First-principles data

r2SCAN+rVV10 run on Nb_5 on β-Si3N4(10-10) (4.5 NH2 nm⁻² and 4.5 NH nm⁻²), lowest heaped or upright form finished: shortest Nb-Nb distance within the cluster = 2.38 Å, shortest distance to a surface H atom = 2.07 Å, net Bader charge on the cluster = 0.52 e, net Hirshfeld spin moment on the cluster = 0.9 μB, adhesion energy against the free cluster frozen in this shape (positive if bound) = 4.04 eV
DFT (PBEsol) run on a 6-atom Nb cluster on bare cubic TaN(100), distorted, lowest flat-lying form (remark: a soft, vacancy-free slab, unlike the real crystal) finished: shortest Nb-Nb distance within the cluster = 2.61 Å, shortest distance to a surface N atom = 2.05 Å, net Bader charge on the cluster = 1.72 e, net Hirshfeld spin moment on the cluster = 0.0 μB, adhesion energy against the free cluster frozen in this shape (positive if bound) = 22.65 eV
r2SCAN+rVV10 run on Nb2 adsorbed on single-layer 1T-SnS2, lowest form found, including any reaction with the surface (remark: it reacts with the surface, and a lower structure may well be missing) finished: shortest Nb-Nb distance within the cluster = 2.98 Å, shortest distance to a surface S atom = 2.26 Å, net Bader charge on the cluster = 2.90 e, net Hirshfeld spin moment on the cluster = 0.0 μB, adhesion energy against the free cluster frozen in this shape (positive if bound) = 11.51 eV
r2SCAN+rVV10 run on a 6-atom Nb cluster on bare CoSi2(111), ending in a Si-Co-Si trilayer, lowest heaped or upright form finished: shortest Nb-Nb distance within the cluster = 2.57 Å, shortest distance to a surface Si atom = 2.45 Å, net Bader charge on the cluster = 3.67 e, net Hirshfeld spin moment on the cluster = 2.1 μB, adhesion energy against the free cluster frozen in this shape (positive if bound) = 23.12 eV
r2SCAN+rVV10 run on a 2-atom Nb cluster on TiN(111), with a full layer of NH in the places of the next N, lowest heaped or upright form (remark: an idealized termination) finished: shortest Nb-Nb distance within the cluster = 2.35 Å, shortest distance to a surface N atom = 2.06 Å, net Bader charge on the cluster = 0.97 e, net Hirshfeld spin moment on the cluster = 1.8 μB, adhesion energy against the free cluster frozen in this shape (positive if bound) = 3.92 eV